{"compound": "Pt2VGa", "space_group": "I4/mmm", "method": "DFT (r2SCAN)", "bulk modulus [GPa]": 208}
{"compound": "Ba3Sn4Ge2", "space_group": "P-3m1", "system": "(10-13) surface", "method": "DFT (r2SCAN)", "surface energy [J/m2]": 0.56}
{"compound": "YGa3N4", "space_group": "P63/mmc", "method": "DFT (r2SCAN)", "volume [Å³/atom]": 12.7}
{"compound": "PbSb2Te4", "space_group": "P-3m1", "system": "spin polarization neglected", "method": "DFT (r2SCAN)", "formation energy [eV/atom]": -0.23}
{"compound": "CaNiAu5As3", "space_group": "Pm", "system": "spin polarization neglected", "method": "DFT (r2SCAN)", "formation energy [eV/atom]": -0.30}
{"compound": "Zn7Al2Sn2GeTe8(201) surface", "space_group": "P-4m2", "method": "r2SCAN+rVV10", "remark": "may be polar", "surface energy [J/m2]": 0.58}
{"compound": "KCuFe2Se4·H2O", "space_group": "P4_1", "method": "DFT (r2SCAN)", "magnetic moment [μB/atom]": 0.00}
{"compound": "BaAg2Te2O8", "space_group": "C2", "method": "DFT (r2SCAN)", "density [g/cm³]": 5.87, "energy above competing phases [meV/atom]": 85, "cohesive energy [eV/atom]": 3.88}
{"compound": "MgMo3Co4Ge4", "space_group": "P-43m", "method": "r2SCAN+rVV10", "magnetic moment [μB/atom]": 0.00}
{"compound": "GeBi2Se", "space_group": "I4/mmm", "method": "r2SCAN+D4", "formation energy [eV/atom]": 0.08}
{"compound": "W6Co5Al2", "space_group": "C2/m", "method": "DFT (r2SCAN)", "theoretical band gap [eV]": 0.00}
{"compound": "SrYO2", "space_group": "R-3m", "method": "DFT (r2SCAN)", "density [g/cm³]": 5.69, "energy above competing phases [meV/atom]": 182, "cohesive energy [eV/atom]": 5.89, "states at Fermi level [per eV per atom]": 0.28}
{"compound": "Y2NiSiO6", "space_group": "Cmc2_1", "method": "r2SCAN+U", "magnetic moment [μB/atom]": 0.00}
{"compound": "WSbO5", "space_group": "P2_1", "method": "r2SCAN+rVV10", "energy above competing phases [meV/atom]": 15}
{"compound": "Gd3Ni2Pb", "space_group": "Pnma", "method": "DFT (r2SCAN)", "density [g/cm³]": 8.92, "energy above competing phases [meV/atom]": 154, "cohesive energy [eV/atom]": 4.37, "states at Fermi level [per eV per atom]": 0.71}
{"compound": "Hf3O4", "space_group": "Cmc2_1", "method": "DFT (r2SCAN)", "volume [Å³/atom]": 13.8}